Simulation summary

| Formula | Space group | System | Functional | Remark | κ_lat(300 K) at a defect concentration of 1×10¹⁷ cm⁻³ [W/m-K] | Phonon heat conductivity for 1 × 10¹⁸ defects per cubic centimetre at 300 K [W/m-K] | Phononic thermal conductivity at 300 K with 1 × 10¹⁹ defects per cubic centimetre [W/m-K] | Lattice thermal conductivity κL (300 K, 1e20 defects/cm³) [W/m-K] | Phononic thermal conductivity at 300 K with 1 × 10²¹ defects per cubic centimetre [W/m-K] |
|---|---|---|---|---|---|---|---|---|---|
| 3C-SiC | F-43m | interstitial N, neutral, 1 unpaired electron | r2SCAN + T-matrix and Boltzmann transport | this method missed its lab check; leaves out scattering by the defect's spin or reorientation; may not be converged in the phonon mesh | 504 | 491 | 416 | 247 | 110 |